Calculated properties

| Formula | Space group | Case | Theory | Average volume per atom [A^3/atom] |
|---|---|---|---|---|
| ordered W$_{0.6}$Mo$_{0.4}$ | Fmmm, No. 69 | under uniaxial strain of -1.5% in the [001] direction | DFT (LDA) | 15.3 |